[r²SCAN on r²SCAN+rVV10 geometries] OH-terminated α-cristobalite SiO2(101) bearing 4.9 single Si–OH groups per square nanometer, O atom (in C13H17O4Zr; bonded to 2 O) of the adsorbed product of the step O-Zr(MeCp)2(OMe)* + O3 → O-Zr(MeCp)(OMe)(MeCpO3)* (earlier: Zr(MeCp)2Me(OMe) binds at O-H and loses Me as CH4), at a coverage of 0.61/nm² (remark: the product may have lower forms): atoms-in-molecules (AIM) charge on O in the ground state = -0.06 e
[HSE06 on r²SCAN geometries] amorphous In-Ga-Zn oxide (In:Ga:Zn = 2:3:1), O atom (bonded to 1 In, 1 Ga and 2 Zn; 2.99 Å from the defect) at an O vacancy with one H 3.0 Å away (charge -1; as H on metal; the missing O was bonded to 2 Ga and 1 Zn; the metals nearest to the vacant site are Zn at 1.8 Å, In at 2.0 Å, In at 2.5 Å, Ga at 3.3 Å and Ga at 3.5 Å) (remark: such values missed their lab check; a learned potential made the glass; metals trap two of the electrons, and in HSE06 such forms are almost never as stable as charge +1; includes a lasting rearrangement of the glass; the sign means little, as η is near 1): ¹⁷O quadrupolar coupling constant C_Q = -2.73 MHz
[r²SCAN on r²SCAN+rVV10 geometries] In2O3(111) (bixbyite, clean surface), surface In atom (bonded to 5 O, and to O of the adsorbate; 0.9 Å below the adsorbate-free surface's top heavy atom) beside intact adsorbed MeOH, at a coverage of 0.56/nm²: atoms-in-molecules (AIM) charge on In in the ground state = 1.92 e, Bader atomic charge q(In) in the core-hole final state, hole charge counted = 2.36 e
[RPBE//rev-vdW-DF2] CH2OH on Ir(111) in the presence of preadsorbed EtCp (1.9 ligands/nm²), surface cell area 1.61 nm² (remark: the same calculation in rev-vdW-DF2 missed its lab check on clean surfaces; the clean surface's cell may differ in width): adsorption energy relative to that on the clean surface (positive = destabilized) = 0.08 eV
[RPBE//r²SCAN+rVV10] initially clean monoclinic HfO2(-111) with 5.3 HCl per nm² adsorbed, removal of one surface atom as HfCl4(g), 1.31 nm² surface cell (remark: not checked against measurements; a rebuilt layer, which a real surface needn't reach; an upper bound): minimum removal energy over the sites sampled, any ligands coming from the surface = 2.98 eV
[r2SCAN] monoclinic IGZO (InGaZnO4) (P2/m, No. 10), F–Hf complex (F(i)–Hf(In)), ordered-cation cell, In site, coordination number 6 (O), d_avg = 2.19 Å, M = 0 μB (q = +2), M = 1 μB (q = +1) (remark: the same atoms are lower as another defect; a lower electronic state was found; one charge would lose its carrier to a band; such values missed their lab check): Franck–Condon relaxation energy in charge state +2 after a vertical transition from charge state +1 = 0.44 eV
[ωB97X-D3(BJ)] gas-phase abstraction NbH3Cp2 + O → NbH2Cp2 + OH: length of the new oxygen–hydrogen bond in the second reaction product = 0.98 Å, Mayer bond order between the newly bonded O and H atoms in the second product = 0.99, q_Hirshfeld(O) in product 2 = -0.17 e
[HSE06] monoclinic zirconium dioxide, Mo at the Zr position (MoZr), charge 0, spin 1, about C1 symmetry, nucleus: Mo with 7 O at 2.02 to 2.21 Å, part of the defect and with the most spin (remark: transition-metal guests' couplings missed their lab check; the orbital term is left out, and may be large): ⁹⁵Mo principal hyperfine coupling constant of smallest magnitude = 72.8 MHz, ⁹⁵Mo HFC tensor principal component (intermediate in magnitude) = 92.4 MHz, largest-magnitude principal value of the ⁹⁵Mo hyperfine tensor = 109 MHz, core-polarization contribution to the isotropic ⁹⁵Mo hyperfine constant = 18.3 MHz
[r²SCAN+rVV10] clean TiN(100), reaction SiMe3(NHSiMe3) → SiMe3* + NHSiMe3* (dissociative adsorption), 1.16 nm² surface cell (remark: crowded by its periodic images; its electronic state is in doubt): net Bader charge of the reacting Ti atom at the saddle point = 1.96 e, net Bader charge of the reacting Si atom at the saddle point = 2.95 e
[PBE0-D3(BJ)/SMD//B3LYP-D4 with no outer waters and a literature proton hydration energy] the aqueous equilibrium [Ag(C2H3O2)(H2O)2] ⇌ [Ag(C2H3O2)(OH)]⁻ + H2O + H⁺, ligand, in any protonation state: acetate (remark: the same calculation in ωB97M-V/SMD missed its lab check; the method's mean absolute error on like measurements is 4.1 log units): acid dissociation exponent at 25 °C = 10.9
[RPBE on rescaled rev-vdW-DF2 geometries] O diffusion from a deeper to a shallower site at Al/Ir-terminated IrAl(110), least tightly bound of 3 adsorbed O per cell (5.9 per nm²), returning to its most stable surface site from its most stable site up to 2.15 Å below, with the others kept on the surface (remark: not checked against measurements; metastable, as a structure with another adatom moved lies lower; the saddle leads to a state with another adatom moved): effective barrier for the overall process, ZPE not included = 0.05 eV
[r²SCAN+rVV10] amorphous carbon hydrogenated to 36 at.% H (model composition C96H54), reaction C=C + NH3 → C(NH2)-CH of one molecule with one C=C bond, at one 1.34 Å bond picked as typical, with the attacked C bonded to 1 H and 2 C, and the double bond's other C to 3 C at angles of 117° and 126° to the bond (remark: barely checked against measurements; the glass is a bond-switching model; probably about 0.2 eV too low, to judge by coupled cluster on molecules): energy of the transition state with respect to the separated reactants (free molecule and glass) = 3.24 eV, transition-state energy above the molecule's lowest state beside the bond = 2.62 eV
[rev-vdW-DF2] the reaction SiH2Br2* → SiH2Br* + Br* on Mo(111) (remark: this method missed its lab check; it probably has a faster way to split; the saddle is mainly another motion than the bond's breaking; further bonds break past the saddle): E_TS − E_IS, with the adsorbed reactant as initial state = 0.02 eV, E_TS relative to the gas-phase reactant = -0.87 eV
[r²SCAN+rVV10] T-phase (P42/nmc) Hf0.5Zr0.5O2 (101) film with 6 layers of metal ions and vacuum on both sides, indexed on a 3.6 × 3.6 × 5.2 Å cell, Hf and Zr in alternate planes, bare, doped with 1 Ce for Hf per 45 Å² cell, dopants in the middle layers (remark: not checked against measurements): solution energy per Ce, taking up fluorite CeO2 and giving off monoclinic HfO2 = 0.289 eV per Ce, magnitude of the change in the vacuum-level step ΔE_vac due to doping = 0.00 eV
[r²SCAN+rVV10] bare SrO-terminated tetragonal SrTiO3(001) after adsorption of 9.9 HCl per nm², 1.21 nm² surface cell (remark: a rebuilt layer, which a real surface needn't reach): N_broken (back bonds, per cell) = 33
[HISS] ordinary Ge-Ge bond with one extra N, near the interface of GeO2 with Ge(001), distance from interface 1 into the Ge: 1.1 Å (remark: one site in one model; the defect moves or rebonds away from this site; includes a wider rearrangement of the stack; not checked against measurements): E_bind (isolated N atom reference, E_F = E_VBM(Ge), > 0 if bound) = 3.56 eV, E_b vs. free N atom (E_F at Ge midgap, positive if bound) = 3.10 eV